First-principles data

r2SCAN+rVV10 predicts that TlBaPSe4 (P2_1/m) has a mean Bader charge (Tl) of 0.61 e, a mean Bader charge (Ba) of 1.46 e, a mean Bader charge (P) of 0.51 e and a mean Bader charge (Se) of -0.65 e.

r2SCAN gives IrAgZn2 (Fm-3m) a mean Bader charge (Ir) of -0.96 e, a mean Bader charge (Ag) of -0.06 e and a mean Bader charge (Zn) of 0.51 e.